Calculated properties

BaAgSb(0001) with a HoMg(110) overlayer by r²SCAN+rVV10 with HSE06 band edges (remark: this method failed a lab check: a barrier's change between two metals on one substrate; 4f levels left out) → electron barrier 0.74 eV, hole barrier -0.39 eV
Zr$_{5}$Si$_{3}$/Si(111) Schottky junction, with segregated Ba by r²SCAN with HSE06 band edges (remark: this method failed its lab check) → electron barrier 0.08 eV, hole barrier 1.04 eV
LaTaO$_{4}$(100) with a TaB$_{2}$(0001) overlayer by r²SCAN+rVV10 with HSE06 band edges (remark: this method failed a lab check: a barrier's change between two metals on one substrate) → electron barrier 0.22 eV, hole barrier 4.78 eV
TaPd3 on GaN(000-1) by r²SCAN with HSE06 band edges (remark: this method failed its lab check) → electron barrier 1.05 eV, hole barrier 2.11 eV